Simulation summary

crystal  symmetry  functional  result
CrK$_3$O$_9$W$_2$  P$\bar{3}$m1  r2SCAN+U  effective mass of holes in the a–b plane 2.2 m0; m*$_h$,∥c 16 m0
Bi$_2$BrO$_4$Yb  P4/mmm  DFT-r2SCAN  effective mass of holes in the a–b plane 4.6 m0; m*$_h$,∥c 3.5 m0
AlLaMoO$_6$  P312  DFT-r2SCAN  effective mass of holes in the a–b plane 5.8 m0; m*$_h$,∥c 1.9 m0
C$_{12}$H$_{11}$ClN$_2$O  P2$_1$  r2SCAN+rVV10  hole effective mass along the a axis 5.4 m0; hole effective mass along b 7.3 m0
S$_3$Sc$_2$  P$\bar{1}$  DFT-r2SCAN  effective hole mass at 15 degrees from the direction perpendicular to the a–c plane 0.55 m0; hole effective mass at 13 degrees from the crystallographic a direction 0.56 m0; hole effective mass perpendicular to the ab plane 3.1 m0
AuCl$_6$InRb  C2  r2SCAN+rVV10  hole effective mass along b 14 m0; hole effective mass at 2° from the normal to the bc plane 29 m0
Ag$_2$F$_8$SrTi  P2/m  DFT-r2SCAN  hole effective mass along b 5.2 m0; hole effective mass at 11° from the c* axis 9.2 m0
La$_3$O$_7$Tc  Cmcm  DFT-r2SCAN  m*$_h$,∥c 3.2 m0; hole effective mass along the a axis 6.0 m0; hole effective mass along b 13 m0